| formula | symmetry | case | functional | remark | result |
|---|---|---|---|---|---|
| tetragonal Ga2AlAs3 | I-4m2 | (001) biaxial strain, ε_∥ = +2%, ε_⊥ = 0 | DFT (PBEsol) | - | strain energy E_s 8.313 meV per atom; average in-plane stress (σ_xx + σ_yy)/2 (tensile > 0) 2.924 GPa |
| IrPS | P213 | +1.2% uniaxial strain along [001] | SevenNet-0 (machine-learned potential) | - | strain energy E_s 1.023 meV per atom; applied uniaxial stress (σ > 0 for tension) 1.771 GPa |
| Hg4SSeTe2 | I-42m | -2.4% uniaxial strain along [110] | optB88-vdW | - | strain energy E_s 1.904 meV per atom; applied uniaxial stress (σ > 0 for tension) -0.756 GPa |
| orthorhombic Rb2PtSe2 | Immm | +1.2% (100) biaxial strain | r2SCAN meta-GGA | - | strain energy E_s 1.525 meV per atom; average in-plane stress (σ_xx + σ_yy)/2 (tensile > 0) 0.670 GPa |
| rock-salt TaC | - | +1.5% [001]/[110] shear strain | PET-OMAD-S (machine-learned potential) | - | strain energy E_s 0.836 meV per atom; shear stress 1.614 GPa |
| rhombohedral RbBrF2 | R-3m | -0.75% (0001) biaxial strain | vdW-DF-cx | - | strain energy E_s 0.255 meV per atom; average in-plane stress (σ_xx + σ_yy)/2 (tensile > 0) -0.174 GPa |
| beta-Al2TiO5 | - | +2% strain along the [001] axis, no transverse cell relaxation | DFT (PBEsol) | - | strain energy E_s 3.631 meV per atom; applied uniaxial stress (σ > 0 for tension) 5.518 GPa |
| hexagonal Ba2SrCl6 | P-62m | +4.5% [1-100]/[0001] shear strain | r²SCAN+D3(BJ)-ATM | - | strain energy E_s 3.774 meV per atom; shear stress 0.976 GPa |
| orthorhombic Mg2ZnO3 | Immm | +2.4% [010]/[100] shear strain | DFT (PBEsol) | - | strain energy E_s 2.114 meV per atom; shear stress 2.966 GPa |
| hexagonal Gd2O3 | - | -1.2% (10-10) biaxial strain | rigid-ion Morse (force field) | - | strain energy E_s -0.920 meV per atom; average in-plane stress (σ_xx + σ_yy)/2 (tensile > 0) 0.816 GPa |
| monoclinic YScIn2N4 | P2/m | (001) biaxial strain, ε_∥ = +2.4%, ε_⊥ = 0 | DFT (PBEsol) | - | strain energy E_s 18.52 meV per atom; average in-plane stress (σ_xx + σ_yy)/2 (tensile > 0) 9.627 GPa |
| YSi2 | P6/mmm | +3.6% uniaxial strain along [1-100] | HISS | doubtful | strain energy E_s -11.10 meV per atom |
| rhombohedral AgAl4 | R-3m | uniaxial strain ∥ [11-20]: +1% | DFT (PBEsol) | - | strain energy E_s 0.644 meV per atom; applied uniaxial stress (σ > 0 for tension) 1.298 GPa |
| MgCdPt2In2 | P-4m2 | -1% biaxial strain in the (001) plane | HSEsol | doubtful | strain energy E_s 0.941 meV per atom |
| trigonal YScInN3 | P3m1 | -1% (0001) biaxial strain | DFT (PBEsol) | - | strain energy E_s 3.488 meV per atom; average in-plane stress (σ_xx + σ_yy)/2 (tensile > 0) -4.262 GPa |
| thortveitite (Sc2Si2O7) | - | +2.4% (001) biaxial strain | r2SCAN meta-GGA | - | strain energy E_s 9.963 meV per atom; average in-plane stress (σ_xx + σ_yy)/2 (tensile > 0) 5.673 GPa |
| tetragonal Mg3BN3 | P4/mmm | uniaxial strain ∥ [001]: -2.4% | PET-OMat-S (machine-learned potential) | - | strain energy E_s 4.220 meV per atom; applied uniaxial stress (σ > 0 for tension) -5.169 GPa |
| rhombohedral MgHgO2 | R-3m | uniaxial strain ∥ [0001]: +2.4% | SevenNet-0 (machine-learned potential) | - | strain energy E_s 9.245 meV per atom; applied uniaxial stress (σ > 0 for tension) 8.933 GPa |
| tetragonal CoNi2 | I4/mmm | +1% (001) biaxial strain | SevenNet-0 (machine-learned potential) | - | strain energy E_s 1.290 meV per atom; average in-plane stress (σ_xx + σ_yy)/2 (tensile > 0) 1.860 GPa |
| tetragonal PbO | I4/m | +3.6% [100]/[001] shear strain | r²SCAN+rVV10 | - | strain energy E_s 0.108 meV per atom; shear stress 0.043 GPa |
| gamma-InSe | - | +2.4% (0001) biaxial strain | DFT-LDA | - | strain energy E_s 7.482 meV per atom; average in-plane stress (σ_xx + σ_yy)/2 (tensile > 0) 1.718 GPa |
| moganite (SiO2) | C2/c | +1% (010) biaxial strain | r2SCAN meta-GGA | - | strain energy E_s 0.701 meV per atom; average in-plane stress (σ_xx + σ_yy)/2 (tensile > 0) 0.877 GPa |
| 2H-BaNiO3 | P6_3/mmc | -1.5% (10-10) biaxial strain | DFT (PBEsol) | - | strain energy E_s 4.123 meV per atom; average in-plane stress (σ_xx + σ_yy)/2 (tensile > 0) -3.504 GPa |
| rhombohedral SrPbF6 | R-3 | +2.25% [1-100]/[11-20] shear strain | DFT (PBEsol) | - | strain energy E_s 0.368 meV per atom; shear stress 0.270 GPa |
| orthorhombic CaSn2Se3 | Immm | +0.75% [001]/[010] shear strain | PET-OMat-S+D3(BJ) (machine-learned potential) | - | strain energy E_s 0.060 meV per atom; shear stress 0.104 GPa |
| monoclinic Al5Sb3As2 | Cm | +2.25% (001) biaxial strain | SevenNet-0 (machine-learned potential) | - | strain energy E_s 6.523 meV per atom; average in-plane stress (σ_xx + σ_yy)/2 (tensile > 0) 1.709 GPa |
| tetragonal In2AlAsSb2 | I-4m2 | +4.5% (001) biaxial strain | PET-OMat-S (machine-learned potential) | - | strain energy E_s 23.88 meV per atom; average in-plane stress (σ_xx + σ_yy)/2 (tensile > 0) 2.534 GPa |
| tetragonal Hf2Ge | I4/mcm | -1% (001) biaxial strain | PET-OMat-S (machine-learned potential) | - | strain energy E_s 3.487 meV per atom; average in-plane stress (σ_xx + σ_yy)/2 (tensile > 0) -2.835 GPa |
| B2 AuMg | Pm-3m | +1.5% biaxial strain in the (001) plane | MACE-MPA-0 (machine-learned potential) | - | strain energy E_s 1.582 meV per atom; average in-plane stress (σ_xx + σ_yy)/2 (tensile > 0) 0.940 GPa |
| CuAu-ordered CuInSe2 | - | -3% (001) biaxial strain | DFT-LDA | - | strain energy E_s 8.966 meV per atom; average in-plane stress (σ_xx + σ_yy)/2 (tensile > 0) -2.044 GPa |
| Al2Se5 | I4/m | +2% uniaxial strain along [100] | r2SCAN meta-GGA | - | strain energy E_s 1.473 meV per atom; applied uniaxial stress (σ > 0 for tension) 0.910 GPa |
| Cs2K3NaH4F2 | C2 | +1.5% biaxial strain in the (001) plane, other dimensions held | r2SCAN meta-GGA | - | strain energy E_s 1.333 meV per atom; average in-plane stress (σ_xx + σ_yy)/2 (tensile > 0) 0.586 GPa |